| Compound | Symmetry | Case | Functional | net spin magnetic moment per cell [μB] | Maximum local spin moment [μB] |
|---|---|---|---|---|---|
| Cs2ScCl5 | P4/mmm | Zr substituting for Sc, 1 in 4 | r2SCAN | 1 | 0.591 |